At the rSCAN level, a substitutional Sn impurity at the Ga site (next to 3 As and 1 P) in Al3Ga3P2As4 (space group Pmm2) (substitution level 1/6) (remark: doubtful: it includes the strain energy of another functional's geometry) shows a substitution energy of 1.8 eV.
According to MACE-MPA-0+D3(BJ) (machine-learned potential), Na substituting for Ca in LiCa3SbO6 (space group R-3c) (1 in 12) has a substitution energy of 3.2 eV.
According to HSE06 hybrid DFT, a substitutional Se impurity at the As site (site 1 of 2) in In8N3As5 (space group I-4m2) (substitution level 1/10) has a substitution energy of -0.9 eV.
At the r2SCAN+rVV10 level, Cu substituting for Pd (site 4 of 4) in YPd9In2 (space group P4/mmm) (1 in 18) (remark: doubtful: it includes the strain energy of another functional's geometry) shows a substitution energy of 0.3 eV.